Sc2NiAs (space group Amm2), -1% biaxial strain in the (001) plane / r²SCAN / longest Sc bond length in the first coordination shell 2.949 Å / (001) out-of-plane strain 0.712 %
CrB-type ScSi (space group Cmcm), -3% uniaxial strain along [010] / r²SCAN / longest Sc bond length in the first coordination shell 2.910 Å / average Poisson strain 0.467 %
orthorhombic Al3 N4 Sc1 (space group Amm2), -0.8% uniaxial strain along [010] / r²SCAN / longest Sc bond length in the first coordination shell 2.058 Å / average Poisson strain 0.241 %
monoclinic Sb1 Sc1 Se3 (space group P2$_1$/m), -2% uniaxial strain along [100] / r²SCAN+D3(BJ) / longest Sc bond length in the first coordination shell 2.777 Å / average Poisson strain 0.575 %
YScC (space group P2/m), +0.8% uniaxial strain along [010] / r²SCAN / longest Sc bond length in the first coordination shell 2.327 Å / average Poisson strain -0.186 %